Relaxed structures from a DFT study of dicobalt hexacarbonyl tert-butylacetylene adsorbed on a free monolayer of WSe2

They can include metastable forms and reference structures, such as a clean host or a free molecule. Learned potentials proposed many of the starting structures, and made any amorphous part.

A slab (C12Co2H10O6Se32W16), relaxed in r2SCAN+rVV10 with the first atom held:
78
Lattice="13.1999 0 0 -6.5999 11.4314 0 0 0 27" pbc="T T F"
Se 1.65 0.953 5
Se 4.95 0.952 4.995
Se 8.252 0.951 4.996
Se 11.552 0.951 5
Se 0 3.807 4.993
Se 3.3 3.81 4.996
Se 6.6 3.81 4.994
Se 9.902 3.807 4.991
Se -1.648 6.667 4.99
Se 1.653 6.669 4.993
Se 4.95 6.668 4.998
Se 8.248 6.67 4.989
Se -3.303 9.526 4.99
Se 0.004 9.525 4.991
Se 3.303 9.525 5
Se 6.6 9.527 5
W 0.001 1.906 6.664
W 3.299 1.905 6.661
W 6.602 1.904 6.659
W 9.901 1.905 6.661
W -1.649 4.762 6.656
W 1.646 4.765 6.657
W 4.95 4.764 6.661
W 8.256 4.766 6.652
W -3.299 7.62 6.653
W 0.001 7.62 6.656
W 3.3 7.619 6.663
W 6.602 7.619 6.662
W -4.948 10.478 6.663
W -1.65 10.471 6.653
W 1.65 10.477 6.661
W 4.951 10.478 6.666
Se 4.95 0.938 8.315
Se 1.652 0.953 8.331
Se 8.251 0.951 8.324
Se 11.55 0.954 8.329
Se -0.002 3.814 8.324
Se 3.291 3.816 8.321
Se 6.612 3.817 8.315
Se 9.901 3.813 8.324
Se -1.65 6.668 8.319
Se 1.646 6.668 8.324
Se 4.952 6.666 8.33
Se 8.256 6.669 8.321
Se -3.297 9.52 8.322
Se -0.002 9.522 8.324
Se 3.299 9.524 8.329
Se 6.603 9.524 8.329
H 5.008 2.826 10.269
H 6.603 0.322 11.095
H 7.964 2.551 11.131
C 4.976 2.836 11.343
O 7.209 5.815 11.635
O -3.258 10.918 11.611
O 1.148 3.233 11.658
O 2.872 6.044 11.667
C 3.498 0.542 12.024
C 2.142 2.826 12.05
C 6.342 5.189 12.044
C 3.69 5.351 12.062
C 6.786 0.258 12.171
C 8.089 2.393 12.205
H 1.125 11.154 12.327
H 8.993 1.801 12.361
C 5.641 2.419 12.429
Co 3.696 2.171 12.629
Co 4.982 4.266 12.642
H -0.617 11.106 12.623
H 8.232 3.363 12.684
C 6.878 1.657 12.8
C 7.04 1.534 14.313
C 3.53 1.924 14.388
C 5.127 4.515 14.402
H 7.952 0.981 14.548
H 6.196 1.001 14.755
H 7.109 2.517 14.781
O 3.435 1.768 15.516
O 5.228 4.665 15.53

A slab (C12Co2H10O6Se32W16), relaxed in r2SCAN+rVV10 with the first atom held:
78
Lattice="13.1999 0 0 -6.5999 11.4314 0 0 0 27" pbc="T T F"
Se 1.65 0.953 5
Se 4.951 0.957 5
Se 8.254 0.957 4.999
Se 11.555 0.953 5
Se 0.002 3.813 5
Se 3.303 3.817 5
Se 6.602 3.816 5.003
Se 9.902 3.817 5
Se -1.651 6.671 5
Se 1.655 6.671 5
Se 4.954 6.672 5.007
Se 8.251 6.672 5.007
Se -3.3 9.528 5.003
Se 0.002 9.529 5
Se 3.305 9.528 5.003
Se 6.602 9.528 5.008
W 0.002 1.908 6.665
W 3.297 1.911 6.661
W 6.603 1.911 6.664
W 9.908 1.911 6.661
W -1.648 4.766 6.665
W 1.653 4.766 6.665
W 4.952 4.765 6.669
W 8.253 4.765 6.669
W -3.297 7.624 6.669
W 0.003 7.618 6.661
W 3.302 7.624 6.669
W 6.602 7.624 6.673
W -4.948 10.482 6.67
W -1.65 10.482 6.664
W 1.655 10.482 6.663
W 4.952 10.482 6.67
Se 1.651 0.959 8.332
Se 4.943 0.962 8.322
Se 8.262 0.962 8.322
Se 11.553 0.959 8.332
Se 0.002 3.813 8.329
Se 3.3 3.813 8.331
Se 6.603 3.812 8.335
Se 9.905 3.813 8.331
Se -1.646 6.67 8.332
Se 1.651 6.67 8.331
Se 4.951 6.67 8.336
Se 8.254 6.67 8.336
Se -3.296 9.529 8.335
Se 0.002 9.521 8.318
Se 3.301 9.529 8.334
Se 6.602 9.531 8.338
H -0.002 11.424 10.306
H 1.266 8.74 11.186
H -1.329 8.77 11.177
C 6.596 0.04 11.382
O 4.99 3.53 11.647
O 8.271 3.493 11.648
O 3.692 11.098 11.634
O -3.706 11.177 11.621
C 3.875 0.148 12.05
C 9.317 0.089 12.059
C 8.097 2.443 12.065
C 5.143 2.476 12.062
C -1.287 8.606 12.257
C 1.213 8.578 12.266
H -1.272 7.529 12.44
H 1.172 7.502 12.449
C -0.014 10.699 12.477
Co 5.374 0.812 12.663
Co 7.831 0.785 12.667
H -2.195 9.013 12.704
H 2.126 8.963 12.72
C -0.032 9.251 12.865
C 5.075 0.842 14.422
C 8.125 0.808 14.427
C -0.039 9.068 14.381
H -0.049 8.005 14.63
H -0.92 9.53 14.828
H 0.849 9.513 14.833
O 4.89 0.853 15.549
O 8.306 0.814 15.554
